First-principles data

Substitutional P in lonsdaleite (C) [No. 194] (1 in every 48 substituted) was studied in revPBE+D3(BJ), where its calculated widest DOS gap near the Fermi level EF equals 2.956 eV and its calculated E_LUMO − E_HOMO equals 0.000 eV. In the lab, undoped C (diamond, Fd-3m) shows a band gap of 5.4 eV (300 K).
GaAlSb2 [P3m1] was studied in B3LYP, where its calculated widest DOS gap near the Fermi level EF equals 1.355 eV and its calculated E_LUMO − E_HOMO equals 1.355 eV.
A Br dopant on a Se site in W2SSeTe2 [No. 156] (1 in every 4 substituted) was studied in rev-vdW-DF2, where its calculated widest DOS gap near the Fermi level EF equals 0.331 eV and its calculated E_LUMO − E_HOMO equals 0.000 eV.
GeSi2N4 [Cc] was studied in HSEsol, where its calculated widest DOS gap near the Fermi level EF equals 4.741 eV and its calculated E_LUMO − E_HOMO equals 4.741 eV.